Simulation summary

Bi3CsIn4 [No. 167] by r2SCAN with spin-orbit coupling → band gap by r2SCAN with spin-orbit coupling 0.00 eV